BaC2O4·2H2O in P21/c; r²SCAN+rVV10; isochoric specific heat at 298 K: 0.666 J/(g K)